1. Ba₁₆LaCu₇TaTe₇O₄₈ (space group No. 65): r²SCAN+U (remark: the magnetic order is undecided) lead of parallel spins over the best other order -13 meV per magnetic atom
2. dicalcium cuprate (Ca₂CuO₃) (space group No. 71): DFT (r2SCAN) lead of parallel spins over the best other order -84 meV per magnetic atom
3. Ca₂FeScO₆ (space group No. 14): r²SCAN+U lead of parallel spins over the best other order -7 meV per magnetic atom
4. NaLiGd₂Mg₂Si₂O₈F₄ (space group No. 142): DFT (r2SCAN) (remark: the magnetic order is undecided) lead of parallel spins over the best other order 0.0 meV per magnetic atom
5. Au₂CrAl (space group No. 139): DFT (r2SCAN) lead of parallel spins over the best other order -59 meV per magnetic atom
6. Li₃Mn₃O₈ (space group No. 166): DFT (r2SCAN) lead of parallel spins over the best other order 7 meV per magnetic atom
7. NaCrF₆ (space group No. 2): r²SCAN+U+rVV10 (remark: the magnetic order is undecided) lead of parallel spins over the best other order 0.0 meV per magnetic atom
8. CuScO₃ (space group No. 62): DFT (r2SCAN) lead of parallel spins over the best other order -199 meV per magnetic atom
9. Zr₃Ir₃SiP₂ (space group No. 189): DFT (r2SCAN) (remark: the magnetic order is undecided) lead of parallel spins over the best other order 3 meV per magnetic atom
10. Lu3GeV7WO24 (space group P1): hybrid DFT (HSE06) (remark: the magnetic order is undecided) lead of parallel spins over the best other order 0.0 meV per magnetic atom
11. Ni₄MnRe₂As₄TeO₂₆ (space group No. 143): r²SCAN+U+rVV10 (remark: the magnetic order is undecided) lead of parallel spins over the best other order -5 meV per magnetic atom
12. V₃Ni₉Cu₂ (space group No. 65): DFT (r2SCAN) (remark: the magnetic order is undecided) lead of parallel spins over the best other order -4 meV per magnetic atom